DFT results

Nb2Co3Sn (P63/mmc) was studied in DFT (PBEsol), where its bulk modulus equals 220 GPa.